According to rVV10, orthorhombic CBr$_{4}$N$_{2}$S$_{3}$ (Pna2$_{1}$) (1 GPa) (remark: without LO-TO splitting) has a highest-frequency Γ mode without LO–TO splitting of 1294 1/cm.